DFT results

r2SCAN-D4//ωB97X-D3(BJ) run on gaseous TiFCl2, name: dichlorofluorotitanium finished: vertical ionization energy = 9.04 eV
PBE0-D3(BJ)//ωB97X-D3(BJ) run on gaseous Pt(MeCp)Me3, name: trimethyl(methylcyclopentadienyl)platinum (remark: not checked against measurements) finished: vertical ionization energy = 7.73 eV, adiabatic ionization energy = 7.38 eV, adiabatic electron affinity (the anion is rearranged) = 0.24 eV, anion vertical detachment energy (the anion is rearranged) = 2.73 eV